Calculated properties

With PET-MAD-S 1.6 (machine-learned potential), we obtain for ScZrMo4 [F-43m] a K0 of 142 GPa.
With EAM (force field), we obtain for CoAu3 [P4/mmm] (remark: not the ground state) a K0 of 175 GPa.